Crystal	Symmetry	Case	Method	Remark	Result
ZnAl2O4	P-42m	-	DFT (PBEsol)	doubtful	hole effective mass (harmonic mean over directions) 4.088 m₀
LaPtSn₂Si	I4mm	-	DFT (PBEsol)	without LO-TO splitting	highest-frequency Γ mode without LO–TO splitting 380 1/cm
Zn₇S₃Se₄	Imm2	+1% biaxial strain in the (001) plane	DFT (r2SCAN)	-	me* 0.15 m₀
FeCo₄Pt	F-43m	-	WC	-	theoretical band gap 0.00 eV